When substitutional B on the N site (B$_{N}$) in Zr$_{2}$CN in Pmmm (under +3% of biaxial strain in the (100) plane ({110} on the underlying cubic axes), 1 in 8) is calculated with r2SCAN meta-GGA, the substitution energy is 2.50 eV.